crystal  system  method  remark  isotropic Fe-57 hyperfine coupling of the atom with the most spin (charge state +1) [MHz]
Fe on Ga's site with added H near the interface of amorphous SiO2 on amorphous InGaZnO4 (model 2)  4.1 Å into the amorphous InGaZnO4 from interface 1  DFT-HSE06  one site in one model; this method missed its lab check  -22.0